First-principles data

Q: What does r2SCAN give for the (100) surface plane of monoclinic CoGe (11.4 Å film)?
A: The surface formation energy is 1.85 J/m².

Q: What does PBE give for the (100) surface of Au9HgSn2 [C2] (4.4 Å film) (remark: doubtful)?
A: The density of states within about 0.2 eV of the Fermi energy is 0.280 states/eV per atom.

Task: estimate the LDA result for the (110) surface of Pt2CdZn [P4/mmm] (4.1 Å film).
Answer: work function Φ 4.74 eV

Q: What does PBE+D3(BJ) give for an isolated sheet of Bi2SSeTe [R3m, rhombohedral] (2 layers)?
A: The cleavage energy E_cl is 0.47 J/m².

Task: estimate the r2SCAN result for the (001) surface plane of CMoW [P2_12_12, orthorhombic] (18.1 Å film).
Answer: surface formation energy 3.34 J/m²

Q: What does r²SCAN+rVV10 give for the (11-20) surface plane of AlAs3GaIn [P3m1, trigonal] (8.2 Å film)?
A: The electron affinity (EA) is 4.00 eV.

Q: What does PBE give for a (010) film of NbWSi4 (about 12 Å thick ({001} on the underlying tetragonal axes), with As for the outermost Si)?
A: The work function Φ is 4.71 eV.

Task: estimate the r2SCAN result for the (100) surface plane of GeSi3Sn2 [Imm2, orthorhombic] (6.1 Å film, hydrogen-capped).
Answer: centre-to-centre vertical distance between the film's highest and lowest atoms other than hydrogen 4.304 Å and minimum interatomic distance excluding H atoms 2.345 Å

Task: estimate the PET-OMat-S (machine-learned potential) result for the (11-20) surface plane of NiSn2Zn [P-3m1, trigonal] (4.2 Å film).
Answer: surface formation energy 0.74 J/m²

Q: What does PBEsol give for As3Ga2In2Sb [Cm, monoclinic]?
A: The a-axis lattice constant is 14.00 Å, the lattice parameter b is 4.226 Å, the c lattice constant is 7.364 Å, the mass density is 5.539 g/cm3, the mean nearest-neighbour distance is 2.536 Å and the β angle of the conventional unit cell is 100.0 deg.

Q: What does PBEsol give for a neutral v_V center in C15 V2Zr [Fd-3m, cubic] (24-atom cell)?
A: The density of states within about 0.4 eV of the Fermi energy is 1.585 states/eV per atom.

Task: estimate the PBE+U result for the (110) surface plane of Cs2NiO2 [I4/mmm, tetragonal] (6.2 Å film).
Answer: ionization energy 3.48 eV

Q: What does PBE0@PBE give for a sheet of Na2ReI6 [R-3] (1 layer)?
A: The ionization energy is 7.35 eV.

Q: What does r2SCAN give for Al7AsSb6 [R3m, rhombohedral]?
A: The heat of formation is -0.29 eV per atom.

Task: estimate the PBE0 result for a neutral Ga-on-As antisite (site 2 of 2) in Al3Ga3As4Bi2 [Cm] (48-atom cell) (remark: doubtful).
Answer: calculated widest band gap in the vicinity of the Fermi level 0.667 eV

Q: What does r²SCAN+D3(BJ) give for a P_Se center (site 1 of 2) in ordered ZnSe0.5Te0.5 [P2, monoclinic] (1 in 6)?
A: The substitutional energy is 1.64 eV.

Task: estimate the r²SCAN+D3(BJ) result for a sheet of Hf2TiS6 [C2/m] (2 layers).
Answer: electron affinity (EA) 5.63 eV

Task: estimate the PBE0@PBE result for wurtzite AsGa.
Answer: calculated bandgap energy 1.77 eV
In the lab, AsGa (F-43m) shows a band gap of 1.43 eV (bulk).

Q: What does r²SCAN+rVV10 give for a neutral V_In center (next to 1 Au and 12 In) in AuIn2 [P4/nmm, tetragonal] (24-atom cell) (remark: doubtful)?
A: The density of states within about 0.4 eV of the Fermi energy is 0.371 states/eV per atom.

Task: estimate the r2SCAN result for HfZrGa [Ima2].
Answer: mass density 9.432 g/cm3, mean nearest-neighbour distance 2.797 Å, a-axis lattice constant 5.337 Å, lattice parameter b 6.690 Å, c lattice constant 6.695 Å and average bond length from Zr to its 5 closest atoms 2.874 Å

Q: What does HSE06@PBE give for the (100) surface plane of ordered InSe0.5S0.5 [Pmn2_1, orthorhombic] (6.1 Å film)?
A: The electron affinity (EA) is 4.64 eV.

Task: estimate the HSEsol result for the (11-20) surface plane of w-BN (5.1 Å film).
Answer: ionization energy 7.50 eV

Q: What does r²SCAN+D3(BJ) give for zinc-blende GeC [F-43m]?
A: The volume is 11.9 Å³ per atom.

Task: estimate the PET-OMat-S (machine-learned potential) result for TaNbW2Si8 [Cmm2].
Answer: volume 14.2 Å³ per atom